Computed values

r2SCAN predicts that an O atom (bonded to 1 In, 1 Ga and 2 Zn at 1.87 to 2.48 Å) in amorphous InGaZnO4 of low density (5.53 g/cm³) (defect-free, quenched sample 2) (remark: such values missed their lab check; a learned potential made the glass) has a quadrupole coupling C_Q of ¹⁷O of 3.30 MHz and a field-gradient asymmetry η of 0.17.